Calculated properties

rhombohedral TiTaCSi in R3m by DFT-LDA → DOS within ~0.2 eV of E$_F$ 0.579 states/eV per atom